DFT results

* F at the [-111] Σ13 (431) symmetric tilt grain boundary in bcc Mo, one solute atom per 1.01 nm²: PBEsol (remark: the same calculation in r2SCAN missed its lab check) solute binding energy at the most stable site relative to a substitutional site in bulk Mo, negative if bound -2.28 eV